{"compound": "SiH3SiHSiH3* → SiH3SiH* + SiH3* on Si-terminated RhSi(011) (MnP-type, b < a < c)", "method": "r2SCAN+rVV10//rev-vdW-DF2", "remark": "not checked against measurements; an adsorbate has partly split", "ΔEr (each adsorbed species calculated separately) [eV]": -0.64}
{"compound": "the reaction CH2C(CH2)CHO* → CH2C(CH2)CO* + H* on Ru(10-11)", "method": "optB88-vdW//rev-vdW-DF2", "remark": "not checked against measurements", "ΔEr (each adsorbed species calculated separately) [eV]": -0.11}
{"compound": "methyl-functionalized amorphous SiO2 representing SiOCH (Si-CH3 density 2.8 nm⁻², OH density 1.4 nm⁻²) after the surface reaction O-H* + MoCl5 → O-MoCl4* + HCl", "system": "reaction MoCl4* + H2 → MoHCl3* + HCl, surface cell area 1.45 nm²", "method": "HSE06-D3(BJ)//r2SCAN+rVV10", "remark": "not checked against measurements; one patch of a glass that a learned potential made; the reference surface relaxed to a lower form; the slab may have a lower form", "reaction energy between isolated reactants and isolated products [eV]": 0.68}
{"compound": "step cyclo[C(CH)CCCHCH]_ads → CHCCHCHCC_ads on the IrSi(011) slab terminated by Si (bulk cell axes b < a < c)", "method": "optB88-vdW//rev-vdW-DF2", "remark": "not checked against measurements", "ΔEr (each adsorbed species calculated separately) [eV]": 1.36}